Calculated properties

At the AM05 level, Sr2SnSe3 (P-3m1) shows a mean electron mass of 0.24 m_e.